r2SCAN gives tetragonal TiAl2Pt (P4/mmm, tetragonal) (remark: doubtful: it includes the strain energy of another functional's geometry) a formation energy per atom of -0.82 eV/atom.

r2SCAN+D3(BJ)-ATM gives C10H10Cl2CdN6O2 (P-1) a formation energy per atom of -0.33 eV/atom.

TM predicts that trigonal Ni8AuAgSn2 (P3m1, trigonal) (remark: doubtful: it includes the strain energy of another functional's geometry) has a formation energy per atom of -0.05 eV/atom.

PET-MAD-S 1.6 (machine-learned potential) predicts that Ba2Au2HfS5 (C2/m) has a formation energy per atom of -1.52 eV/atom.

HSE06 predicts that PbHgZnTe3 (I4mm) (remark: doubtful: it includes the strain energy of another functional's geometry) has a formation energy per atom of -0.20 eV/atom.

MACE-MPA-0+D3(BJ) (machine-learned potential) gives monoclinic LiH3NI (P2_1, monoclinic) a formation energy per atom of -0.88 eV/atom.

OFR2 predicts that trigonal SrGe2Te3 (P-3m1, trigonal) has a formation energy per atom of -0.57 eV/atom.

BEEF-vdW predicts that rhombohedral KCdN3O6 (R3, rhombohedral) has a formation energy per atom of -0.68 eV/atom.

PET-OMat-S (machine-learned potential) gives RhPt5 (P4/mmm) a formation energy per atom of -0.01 eV/atom.

HSE06 gives orthorhombic KNa5As2 (Immm, orthorhombic) a formation energy per atom of -0.42 eV/atom.

MS-B86bl gives LaIrSbO6 (P312) a formation energy per atom of -1.67 eV/atom.

PET-OMat-S (machine-learned potential) predicts that tetragonal Ti3MnFe2 (P4/mmm, tetragonal) has a formation energy per atom of -0.39 eV/atom.